RPBE gives MgCuSn in F-43m (remark: not checked against measurements) a λ of 0.291, a transport lambda from the Eliashberg transport spectral function, 2∫α²_trF(ω)/ω dω of 0.267 and an ω_log of 14.1 meV.